Calculated properties

LDA (VWN) run on Rh2O3(II)-type In2O3 finished: computed Eg = 0.9 eV [experiment: In2O3 (Ia-3): band gap 2.61 eV (indirect)]
rev-vdW-DF2 run on Ti3SSe5 (No. 156) finished: computed Eg = 0.0 eV
PBEsol+D3(BJ) run on trigonal Se (P3221), +1.6% biaxial strain in the (10-10) plane, other dimensions held finished: computed Eg = 0.0 eV [experiment: unstrained Se (P3121): band gap 1.8 eV (0 K)]
PBE run on HfCr2N3 (I4/mmm) finished: computed Eg = 0.0 eV